compound & symmetry & system & method & remark & result \\
\hline
MgPbF$_6$ & R$\bar{3}$ & (11$\bar{2}$0) surface, film 5.3 angstroms in thickness & GGA-PBEsol & - & EA 6.7 eV \\
Ta$_4$W$_3$Ir & Pmmm & Ti dopant on a Ta site (Ti$_\text{Ta}$) (next to 2 Ir and 6 W), on 1 of 16 sublattice sites & PET-OMat-S (machine-learned potential) & - & ΔE$_{sub}$ -0.1 eV \\
Zr$_2$InN & Cmcm & - & GGA-PBEsol & - & compression modulus 137 GPa \\
TiAgAl$_2$ & I$\bar{4}$m2 & neutral antisite Ag on the Al sublattice (Ag$_\text{Al}$) (site 1 of 2), 36-atom host supercell & r²SCAN & - & mean outward displacement of first-shell atoms from the defect site 0.026 Å; maximum host-atom displacement 0.118 Å \\
FeCo$_4$ & P$\bar{6}$m2 & - & GGA-PBEsol & - & electronic density of states near the Fermi level (within about 0.4 eV) 1.333 states/eV per atom; spin polarization near the Fermi level -8.87 %; maximum local spin moment 1.618 Bohr magnetons \\
Pd$_4$Au$_2$Cu$_5$ & C2/m & (001) surface, film 11.6 angstroms in thickness & HSE & - & workfunction 4.6 eV \\
Sc$_9$HfAl$_2$ & P4/mmm & neutral Sc vacancy (V$_\text{Sc}$) (site 1 of 4), 24-atom host supercell & GGA-PBEsol & - & electronic density of states near the Fermi level (within about 0.4 eV) 1.324 states/eV per atom \\
Mg3CuAl3Ge2 & P31m & - & PBEsol+D3(BJ) & - & electronic density of states near the Fermi level (within about 0.4 eV) 0.275 states/eV per atom \\
KPtO$_6$I & P312 & - & r²SCAN & - & theoretical minimum direct band gap 2.642 eV \\
Sn3GeS4Se4 & - & sheet & r²SCAN & - & EA 5.4 eV \\
LaNi2SbN & Cmcm & (100) surface, 5.6 Å film & r2SCAN+rVV10 & - & specific surface energy 1.6 J/m² \\
Zr7C2N5 & P-1 & S substituting for N (site 1 of 3), 1 in 10 & r²SCAN & - & electronic density of states near the Fermi level (within about 0.4 eV) 0.295 states/eV per atom \\
ordered Sc$_{0.5}$Al$_{0.5}$N & P4mm & neutral Al vacancy (V$_\text{Al}$) (site 1 of 3), 48-atom host supercell & GGA-PBEsol & doubtful: the moment doesn't fit the electron count, so bands are partly filled on this k-mesh & net spin magnetisation per cell 0.841 Bohr magnetons; maximum local spin moment 0.094 Bohr magnetons \\
Zr$_6$SiSb$_2$ & P$\bar{6}$2m & (10$\bar{1}$0) surface, film 6.5 angstroms in thickness & GGA-PBEsol & - & workfunction 3.7 eV \\
ordered MoSSe$_{0.5}$Te$_{0.5}$ & Pm & nanosheet, 3 ML & TASK & doubtful & EA 3.5 eV \\
Hf$_2$Zr$_2$Co$_2$In$_5$ & P2/m & neutral Zr interstitial (Zr$_\text{i}$), 33-atom host supercell & r2SCAN+rVV10 & - & electronic density of states near the Fermi level (within about 0.4 eV) 0.510 states/eV per atom \\